CaMgW2O8 in I-4, No. 82; r²SCAN (remark: doubtful: the cell and its end members may not have kept one structure); energy of mixing from CaWO4 and MgWO4 in the I41/a structure 19.35 meV/atom